First-principles data

According to r2SCAN, Sr2CoGe (R3m) has a density of 4.123 g/cm³, a mean distance to the nearest neighbour of 2.786 Å, a lattice constant a of 4.150 Å, a lattice constant c of 24.85 Å and a mean distance from the Co site to its 3 nearest neighbours of 2.396 Å.

At the HSE06 level, BaCaSnO$_{4}$ (Cmc2$_{1}$, #36) shows a density of 5.663 g/cm³, a mean distance to the nearest neighbour of 2.161 Å, a lattice constant a of 5.780 Å, a lattice constant b of 12.59 Å, a lattice constant c of 5.806 Å and a mean distance from the Ca site to its 8 nearest neighbours of 2.710 Å.

According to r²SCAN+rVV10, ZrMoSe$_{2}$Te$_{2}$ (P$\bar{3}$m1, #164) has a density of 6.668 g/cm³, a mean distance to the nearest neighbour of 2.729 Å, a lattice constant a of 3.660 Å, a lattice constant c of 12.89 Å and a mean distance from the Mo site to its 6 nearest neighbours of 2.596 Å.

At the PBEsol level, RbZnCrF$_{6}$ (P312, #149) shows a density of 3.602 g/cm³, a mean distance to the nearest neighbour of 2.026 Å, a lattice constant a of 5.292 Å, a lattice constant c of 6.022 Å and a mean distance from the Zn site to its 6 nearest neighbours of 2.048 Å.

Experimentally, Li2ZnGeSe4 (monoclinic, Pc) has a density of 4.193 g/cm³ (calculated from X-ray cell). According to HSE06, Li$_{2}$ZnGeSe$_{4}$ (Pmn2$_{1}$, #31) has a density of 4.154 g/cm³, a mean distance to the nearest neighbour of 2.404 Å, a lattice constant a of 7.868 Å, a lattice constant b of 7.195 Å, a lattice constant c of 6.607 Å and a mean distance from the Li site to its 4 nearest neighbours of 2.534 Å.

According to r2SCAN, Zn$_{4}$Ga$_{2}$N (I4$_{1}$/amd, #141) has a density of 6.763 g/cm³, a mean distance to the nearest neighbour of 2.277 Å, a lattice constant a of 4.166 Å, a lattice constant c of 23.49 Å and a mean distance from the Zn site to its first shell of neighbours of 2.121 Å.

According to PBEsol, SrCuGa (P6$_{3}$/mmc, #194) has a density of 5.346 g/cm³, a mean distance to the nearest neighbour of 2.756 Å, a lattice constant a of 4.324 Å, a lattice constant c of 8.475 Å and a mean distance from the Ga site to its 3 nearest neighbours of 2.496 Å.

According to r2SCAN, Nb$_{7}$Co (Im$\bar{3}$m, #229) has a density of 8.609 g/cm³, a mean distance to the nearest neighbour of 2.811 Å, a lattice constant a of 6.492 Å and a mean distance from the Nb site to its 8 nearest neighbours of 2.811 Å.